First-principles data

Formula  Space group  System  Theory  Average volume per atom [Å3/atom]
Cr3Pt2Pd5  P4/mmm  -  optPBE-vdW  14.4
VRu7  Fm-3m  -  HISS  13.1
In5GaAl2Sb8  Cm  under biaxial strain of +3% in the (001) plane  PET-OMat-S (machine-learned potential)  27.6
Sr3Zn4Si2  C2/m  -  r2SCAN meta-GGA  24.2
C6H2Br4  P21/c  -  DFT-LDA  16.5
La3O  R-3c  -  DFT (PBEsol)  26.1
Sc3TaCo4  P4/mmm  under biaxial strain of -2% in the (001) plane  r2SCAN meta-GGA  14.6
CdN3  P21/c  -  PET-OMat-S+D3(BJ) (machine-learned potential)  15.0